AlB4P4Sb (Imm2) by PBEsol → formation energy per atom -0.12 eV atom⁻¹
Be2Ge2PAs3 (C2, No. 5) by HSE06 → formation energy per atom -0.28 eV atom⁻¹
Hf2CrN (P-3m1) by r²SCAN → formation energy per atom -0.78 eV atom⁻¹
Ba2Co2OSe2F2 (I4/mmm, No. 139) by PBEsol → formation energy per atom -1.88 eV atom⁻¹
CdAl4As4Se (R3m) by r²SCAN → formation energy per atom -0.65 eV atom⁻¹
ZrTiMoCu (F-43m) by rev-vdW-DF2 (remark: doubtful: it includes the strain energy of another functional's geometry) → formation energy per atom -0.10 eV atom⁻¹
Cs2AcLaS3O (Pm) by PBEsol → formation energy per atom -2.05 eV atom⁻¹
Rb4Na2PAs (P-6m2, No. 187) by PET-MAD-S 1.6 (machine-learned potential) → formation energy per atom -0.42 eV atom⁻¹
InGaB2As4 (Amm2, No. 38) by r2SCAN+SOC → formation energy per atom 0.02 eV atom⁻¹
Hf2TiN (Cmmm, No. 65) by MACE-MPA-0 (machine-learned potential) → formation energy per atom -0.82 eV atom⁻¹
Cs2K2OI2 (I4/mmm, No. 139) by MS-B86bl → formation energy per atom -1.35 eV atom⁻¹
Lu4S (R-3m) by r2SCAN+SOC → formation energy per atom -0.81 eV atom⁻¹
Pt8Pd2ZnHg (I4/mmm, No. 139) by vdW-DF2 → formation energy per atom -0.02 eV atom⁻¹
Sn2GeSi (Pmm2, No. 25) by SCAN (remark: doubtful: it includes the strain energy of another functional's geometry) → formation energy per atom 0.14 eV atom⁻¹
VTaCO (P-6m2, No. 187) by HSE06 (remark: doubtful: it includes the strain energy of another functional's geometry) → formation energy per atom -0.83 eV atom⁻¹
LaYP2 (P4/mmm) by mBEEF → formation energy per atom -1.76 eV atom⁻¹
Zr2PdPtCu2In2 (P-4m2, No. 115) by PBEsol → formation energy per atom -0.56 eV atom⁻¹
InGaAsSb (R3m) by PET-OMat-S (machine-learned potential) → formation energy per atom -0.12 eV atom⁻¹
Ca2AuCu (Fm-3m, No. 225) by HSE06 → formation energy per atom -0.38 eV atom⁻¹
ScHfN2 (R-3m, No. 166) by RPA@r2SCAN → formation energy per atom -1.98 eV atom⁻¹
NaZnCdAlSe3S (P1) by MACE-MPA-0 (machine-learned potential) → formation energy per atom -0.87 eV atom⁻¹
Mg4Pt2InAl (P-6m2, No. 187) by r²SCAN → formation energy per atom -0.66 eV atom⁻¹
Ni2CuGa (I4/mmm, No. 139) by PET-OMat-S (machine-learned potential) → formation energy per atom -0.27 eV atom⁻¹
LaAuAl5 (P4/mmm) by RPA@r2SCAN → formation energy per atom -0.35 eV atom⁻¹